{"compound": "MgHgSeTe", "space_group": "R3m", "system": "(11-20) surface, 8.9 Å film", "method": "PBEsol", "ionization potential (IP) [eV]": 5.50}
{"compound": "trigonal ordered Ga₀.₇₅Al₀.₂₅N", "space_group": "P3m1", "system": "(11-20) slab, 8.0 Å thick layer", "method": "revPBE+D3(BJ)", "ionization potential (IP) [eV]": 5.61}